ZrSc2Pt3Cd3 [#38]
functional: PBEsol
DOS within ~0.2 eV of EF: 0.741 states/eV per atom